First-principles data

With r²SCAN, we obtain for Ni substituting for Si at the coincidence interface of Si-terminated NiSi2(111) with N-terminated TiN(111) (one antisite atom per 0.88 nm², matched at 7:12 surface cells, rotated by 10.9°, TiN strained by -2.8% and -2.8%) (remark: not checked against measurements; an idealized interface, with no sites tried inside the TiN; the conductor would break within itself first; the fracture surfaces are metastable) a free-surface segregation energy from a substitutional site in bulk NiSi2 (negative if bound) (antisite atom on the NiSi2 fracture surface) of 0.01 eV.